Within PBE+D3(BJ), tin-site vanadium (site 4 of 4) in ordered SnS1.5Se0.5 (P3m1) (site fraction 1/12) is found to have a substitution energy E_sub of -0.49 eV.

Within GGA-PBEsol, nitrogen-site carbon in indium nitride (InN) (-1.5% (0001) epitaxial strain, dopant fraction 1/18) is found to have a substitution energy E_sub of 3.26 eV.